{"compound": "CaAl4", "space_group": "#139", "method": "DFT-r2SCAN", "net magnetic moment [μB per atom]": 0.00}
{"compound": "FeCoSn2", "space_group": "P2/m", "method": "DFT-PBEsol", "net magnetic moment [μB per atom]": 0.00}
{"compound": "Ti5MnSb2", "space_group": "I4/mcm", "method": "DFT-r2SCAN", "largest atomic moment [μB]": 2.62, "magnetisation [T]": 0.11, "size of the spin polarisation at Fermi level [%]": 23, "lead of parallel spins over the best other order [meV per magnetic atom]": 8}
{"compound": "chalcopyrite AgAlS2", "system": "temperature: 600, bands: hse06, carriers: holes, doping: 19", "method": "strained cells' stresses (r2SCAN)", "longitudinal modulus, as AMSET was given it [GPa]": 98}